Calculated properties

InGaZnO4 (P2/m), interstitial F, with its cations ordered, net spin 2 μB at charge +1 and 1 μB at charge 0, in a metastable form at charge 0 by HSE06 (remark: the same atoms are lower as another defect; the carrier changes its orbital on the way; from an extrapolated curve; such barriers missed their lab check, and real ones can be far lower) -> ΔE_b for electron capture, q = +1 (classical, from potential energy curves along the configuration coordinate) 0.17 eV, nonradiative electron capture barrier in the Marcus approximation, charge state +1 before capture 0.28 eV, hole capture barrier E_b (classical, CCD, initial charge state q = 0) 0.13 eV, Marcus hole-capture barrier, q = 0 0.14 eV
monoclinic HfO2 (P21/c), Au interstitial (Au_i), net magnetization 0 μB (q = +1), 1 μB (q = 0) by r2SCAN (remark: one charge is never the lowest (negative U); from an extrapolated curve; such barriers missed their lab check, and real ones can be far lower) -> ΔE_b for electron capture, q = +1 (classical, from potential energy curves along the configuration coordinate) 0.02 eV
β-Si3N4, defect pair of a N monovacancy and Mg on the Si site (V_N–Mg_Si), nitrogen site having 3 silicon neighbours, mean distance 1.73 Å, excess of spin-up over spin-down worth 1 μB at charge 0 and 0 μB at charge -1 by HISS (remark: one charge is never the lowest (negative U); from an extrapolated curve; such barriers missed their lab check, and real ones can be far lower) -> ΔE_b for electron capture, q = 0 (classical, from potential energy curves along the configuration coordinate) 2.12 eV, nonradiative electron capture barrier in the Marcus approximation, charge state 0 before capture 1.49 eV, hole capture barrier E_b (classical, CCD, initial charge state q = -1) 0.00 eV, Marcus hole-capture barrier, q = -1 0.01 eV
diamond cubic Si (Fd-3m), Au on Si's site, net spin 1 μB at charge 0 and 0 μB at charge -1 by DD-r²SCAN (remark: the spin is unsure; the carrier changes its orbital on the way; from an extrapolated curve; such barriers missed their lab check, and real ones can be far lower) -> ΔE_b for electron capture, q = 0 (classical, from potential energy curves along the configuration coordinate) 0.39 eV, hole capture barrier E_b (classical, CCD, initial charge state q = -1) 0.47 eV
wurtzite GaN (P63mc), Na on Ga's site, net spin 3 μB at charge +1 and 2 μB at charge 0 by HSE06 (remark: the spin is unsure; from an extrapolated curve; such barriers missed their lab check, and real ones can be far lower) -> hole capture barrier E_b (classical, CCD, initial charge state q = 0) 0.00 eV
corundum (Al2O3), P on the Al site (P_Al), net magnetization 0 μB (q = 0), 1 μB (q = -1) by DD-r²SCAN (remark: from an extrapolated curve; such barriers missed their lab check, and real ones can be far lower) -> ΔE_b for electron capture, q = 0 (classical, from potential energy curves along the configuration coordinate) 0.10 eV, nonradiative electron capture barrier in the Marcus approximation, charge state 0 before capture 0.01 eV
monoclinic ZrO2, O monovacancy (V_O), oxygen site having 4 zirconium neighbours, mean distance 2.21 Å, excess of spin-up over spin-down worth 0 μB at charge 0 and 1 μB at charge -1 by r2SCAN (remark: from an extrapolated curve; such barriers missed their lab check, and real ones can be far lower) -> ΔE_b for electron capture, q = 0 (classical, from potential energy curves along the configuration coordinate) 0.13 eV, nonradiative electron capture barrier in the Marcus approximation, charge state 0 before capture 0.14 eV
α-quartz SiO2 (P3221), Hf on Si's site next to interstitial H, net spin 1 μB at charge 0 and 0 μB at charge -1, in a metastable form at charge 0 by r2SCAN (remark: one charge is never the lowest (negative U); one vibration describes it poorly; such barriers missed their lab check, and real ones can be far lower) -> ΔE_b for electron capture, q = 0 (classical, from potential energy curves along the configuration coordinate) 0.05 eV, nonradiative electron capture barrier in the Marcus approximation, charge state 0 before capture 0.10 eV, hole capture barrier E_b (classical, CCD, initial charge state q = -1) 0.62 eV, Marcus hole-capture barrier, q = -1 0.05 eV
β-Ga2O3, Ga monovacancy (V_Ga), gallium site having 4 oxygen neighbours, mean distance 1.84 Å, excess of spin-up over spin-down worth 2 μB at charge +1 and 1 μB at charge 0 by HSE06 (remark: the same atoms are lower as another defect; one charge is never the lowest (negative U); the host also self-traps holes; from an extrapolated curve; such barriers missed their lab check, and real ones can be far lower) -> hole capture barrier E_b (classical, CCD, initial charge state q = 0) 0.04 eV
HfSiO4 (I41/amd), P on Si's site, net spin 1 μB at charge 0 and 0 μB at charge -1 by HISS (remark: one charge is never the lowest (negative U); it has rearranged away from the named sites; one vibration describes it poorly; such barriers missed their lab check, and real ones can be far lower) -> ΔE_b for electron capture, q = 0 (classical, from potential energy curves along the configuration coordinate) 0.00 eV, nonradiative electron capture barrier in the Marcus approximation, charge state 0 before capture 0.01 eV, hole capture barrier E_b (classical, CCD, initial charge state q = -1) 1.83 eV, Marcus hole-capture barrier, q = -1 0.58 eV
ordered Hf0.5Zr0.5O2 (Pc), Mg on the Hf site (Mg_Hf), total spin moment of 1 μB in the +1 charge state and 0 μB in the 0 charge state, with a metastable structure in the 0 charge state by r2SCAN (remark: the same atoms are lower as another defect; such barriers missed their lab check, and real ones can be far lower) -> ΔE_b for electron capture, q = +1 (classical, from potential energy curves along the configuration coordinate) 1.69 eV
cubic diamond (C), single vacancy (V_C), net magnetization 1 μB (q = +1), 0 μB (q = 0) by r2SCAN (remark: the spin is unsure; may be a broken-symmetry spin state; such barriers missed their lab check, and real ones can be far lower) -> hole capture barrier E_b (classical, CCD, initial charge state q = 0) 0.20 eV, Marcus hole-capture barrier, q = 0 0.20 eV